Computed values

Q: What does BLYP give for NiRuMo2 [P4/mmm]?
A: The density of states N(E) averaged over approximately EF ± 0.2 eV is 0.713 states/eV per atom and the mean Fermi velocity ⟨vF⟩ is 4.713 10⁵ m/s.

Q: What does DFT (PBEsol) give for BiCd4TeSBr [I-4m2] (with the lattice vectors of Ca4BiTeSBr)?
A: The density of states N(E) averaged over approximately EF ± 0.2 eV is 0.391 states/eV per atom.

Q: What does PBEsol+SOC give for PdAg5 [R32]?
A: The density of states N(E) averaged over approximately EF ± 0.2 eV is 0.295 states/eV per atom.

Q: What does r2SCAN-L give for ZnIrLaY [F-43m]?
A: The density of states N(E) averaged over approximately EF ± 0.2 eV is 0.547 states/eV per atom and the mean Fermi velocity ⟨vF⟩ is 5.633 10⁵ m/s.

Task: estimate the HISS+SOC result for AuPtCa2P2 [P-6m2] (under biaxial strain of +4.5% in the (001) plane, other dimensions fixed).
Answer: density of states N(E) averaged over approximately EF ± 0.2 eV 0.160 states/eV per atom, strain energy Es 45.08 meV/atom and mean in-plane stress (negative in compression) 7.178 GPa

Task: estimate the DFT (PBEsol) result for AuV2C [R3m].
Answer: density of states N(E) averaged over approximately EF ± 0.2 eV 0.616 states/eV per atom, mean Fermi velocity ⟨vF⟩ 3.061 10⁵ m/s, G_VRH 94.51 GPa, Young's modulus E in the Hill approximation 246.8 GPa, elastic stiffness constant C11 361.3 GPa and elastic stiffness constant C12 127.7 GPa

Task: estimate the HISS result for GaCuRhCa2 [Imm2] (P = 1 GPa).
Answer: density of states N(E) averaged over approximately EF ± 0.2 eV 0.352 states/eV per atom

Q: What does DFT (r2SCAN) give for Zr4CuAg [P4/mmm] (on the lattice of Zr4AuAg)?
A: The density of states N(E) averaged over approximately EF ± 0.2 eV is 0.628 states/eV per atom, the isotropically averaged Drude plasma energy is 3.031 eV, the free-carrier plasma energy in the ab plane is 3.184 eV, the free-carrier plasma energy in the c direction is 2.698 eV, the directionally averaged resistivity–mean free path product is 20.73 10⁻¹⁶ Ω m² and the resistivity–mean free path product in the basal plane is 17.89 10⁻¹⁶ Ω m².

Task: estimate the vdW-DF-cx result for RhSrSi6 [P4/mmm].
Answer: density of states N(E) averaged over approximately EF ± 0.2 eV 0.183 states/eV per atom

Q: What does DFT (PBEsol) give for CuNi2PdSc4 [R-3m] (+3% shear, axes [0001] and [1-100])?
A: The density of states N(E) averaged over approximately EF ± 0.2 eV is 0.665 states/eV per atom, the strain energy Es is 2.225 meV/atom and the shear stress component is 1.456 GPa.

Q: What does DFT (r2SCAN) give for Ni5AgPtFe [P4/mmm]?
A: The density of states N(E) averaged over approximately EF ± 0.2 eV is 0.855 states/eV per atom, the spin polarization P close to the Fermi level is -65.74 % and the largest on-site spin moment is 3.183 Bohr magnetons.

Task: estimate the DFT (r2SCAN) result for Pt2TiSe6 [P-3m1] (P = 4 GPa).
Answer: density of states N(E) averaged over approximately EF ± 0.2 eV 0.235 states/eV per atom

Q: What does HISS give for Ga2Mn2YC [P4/mmm] (uniaxial ε_[100] = -3%, ε⊥ = 0)?
A: The density of states N(E) averaged over approximately EF ± 0.2 eV is 0.291 states/eV per atom, the spin polarization P close to the Fermi level is -7.83 %, the largest on-site spin moment is 3.467 Bohr magnetons, the strain energy Es is 10.51 meV/atom and the uniaxial normal stress (compression negative) is -7.291 GPa.

Task: estimate the hybrid DFT (HSE06) result for AlZn3 [C2/m] ((010)-plane biaxial strain: -1%).
Answer: density of states N(E) averaged over approximately EF ± 0.2 eV 0.254 states/eV per atom and mean Fermi velocity ⟨vF⟩ 14.50 10⁵ m/s

Task: estimate the DFT (PBEsol) result for SnAlAgSc [Pmmm].
Answer: density of states N(E) averaged over approximately EF ± 0.2 eV 0.332 states/eV per atom, mean Fermi velocity ⟨vF⟩ 7.394 10⁵ m/s, G_VRH 46.25 GPa, Young's modulus E in the Hill approximation 118.2 GPa, isotropically averaged Drude plasma energy 5.332 eV and directionally averaged resistivity–mean free path product 14.11 10⁻¹⁶ Ω m²

Task: estimate the DFT (PBEsol) result for beta-MoB [Cmcm] (+2.4% biaxial strain in the (100) plane).
Answer: density of states N(E) averaged over approximately EF ± 0.2 eV 0.468 states/eV per atom, mean Fermi velocity ⟨vF⟩ 5.786 10⁵ m/s, strain energy Es 21.95 meV/atom and mean in-plane stress (negative in compression) 13.91 GPa